1. CdGeO₃ (space group R3c, rhombohedral), in the ZnGeO₃ lattice: HSE06 threshold energy for strong absorption (10 per micrometer) 5.749 eV, reflectivity at 589 nm 10.21 %, refractive index at 589 nm 1.939, k (589 nm) 0.000, refractive index at 193 nm 2.260, k (193 nm) 0.239
2. Al₂SeSCl₂ (space group Pm, monoclinic), +2.4% axial strain in the [010] direction: HSE06+D3 threshold energy for strong absorption (10 per micrometer) 5.338 eV, reflectivity at 589 nm 10.58 %, refractive index at 589 nm 1.964, k (589 nm) 0.000, refractive index at 193 nm 2.815, k (193 nm) 0.578
3. In₂GaAlN₄ (space group Amm2, orthorhombic), +1% uniaxial deformation along [100], cell otherwise fixed: PBEsol threshold energy for strong absorption (10 per micrometer) 2.445 eV, reflectivity at 589 nm 21.47 %, refractive index at 589 nm 2.664, k (589 nm) 0.380, refractive index at 193 nm 2.246, k (193 nm) 1.550
4. Ga₂Al₂NAs₃ (space group P-4m2, tetragonal), +2.25% (001) biaxial strain, out-of-plane dimension fixed: PBEsol threshold energy for strong absorption (10 per micrometer) 1.374 eV, reflectivity at 589 nm 31.62 %, refractive index at 589 nm 3.384, k (589 nm) 0.758, refractive index at 193 nm 1.254, k (193 nm) 2.504
5. Zn2Cd2SSe3 (space group P-421m): r2SCAN threshold energy for strong absorption (10 per micrometer) 3.044 eV, reflectivity at 589 nm 21.01 %, refractive index at 589 nm 2.652, k (589 nm) 0.303, refractive index at 193 nm 2.031, k (193 nm) 2.136
6. Zn₂Pb₂SSe₂Te (space group Amm2, orthorhombic): B1WC threshold energy for strong absorption (10 per micrometer) 2.193 eV, reflectivity at 589 nm 33.59 %, refractive index at 589 nm 3.739, k (589 nm) 0.249, refractive index at 193 nm 1.593, k (193 nm) 1.982
7. In₃Al₂AsSb₄ (space group C2, monoclinic): PBEsol threshold energy for strong absorption (10 per micrometer) 1.510 eV, reflectivity at 589 nm 42.77 %, refractive index at 589 nm 3.922, k (589 nm) 1.786, refractive index at 193 nm 0.713, k (193 nm) 2.119
8. BaCaAl4O8 (space group Pm), -0.75% biaxial strain in the (100) plane: r2SCAN threshold energy for strong absorption (10 per micrometer) 5.825 eV, reflectivity at 589 nm 8.409 %, refractive index at 589 nm 1.817, k (589 nm) 0.000, refractive index at 193 nm 2.131, k (193 nm) 0.267